Simulation summary

Task: estimate the rev-vdW-DF2 result for rhombohedral GeSbSe3 in R-3.
Answer: density 5.34 g/cm³, energy above competing phases 2 meV/atom and states at Fermi level 0.01 per eV per atom

Q: What does r2SCAN meta-GGA give for tetragonal MnCoRuAs in P4/nmm?
A: The density is 9.48 g/cm³, the cohesive energy is 4.48 eV/atom and the states at Fermi level is 0.323 per eV per atom.

Q: What does r2SCAN meta-GGA give for NaTa3O8 in Ibam?
A: The density is 8.70 g/cm³, the energy above competing phases is 8 meV/atom and the cohesive energy is 6.99 eV/atom.

Task: estimate the r2SCAN meta-GGA result for Ta2O3 in R-3.
Answer: density 10.00 g/cm³, energy above competing phases 17 meV/atom and cohesive energy 7.48 eV/atom